First-principles data

ZnBeSi<sub>2</sub>N<sub>4</sub> (No. 26)
functional: DFT-HSE06
calculated smallest direct band-gap energy E<sub>g</sub>,dir: 5.03 eV
crystallographic density D<sub>x</sub>: 4.18 g/cm3
E<sub>hull</sub> (compound itself excluded from the hull): 61 meV per atom

MgTiS2 (P63/mmc)
functional: DFT-r2SCAN
crystallographic density D<sub>x</sub>: 3.47 g/cm3
E<sub>hull</sub> (compound itself excluded from the hull): 136 meV per atom
cohesion energy: 4.60 eV atom⁻¹

Ga<sub>2</sub>Th<sub>2</sub>O<sub>7</sub> (No. 227)
functional: DFT-r2SCAN
V/N: 12.7 Å³/atom

InAlO<sub>3</sub> (No. 161)
functional: DFT-HSE06
HSE06 conduction-band complexity factor: 1
HSE06 conduction-band effective mass in the light-mass direction: 0.31 m0
m<sub>e</sub>* (HSE06, heaviest direction): 0.35 m0
HSE06 minimum direct CB1–CB2 splitting near the CBM: 2.24 eV
assured HSE06 conduction-band complexity factor: 1
assured conduction-band density of states effective mass at the HSE06 level: 0.32 m0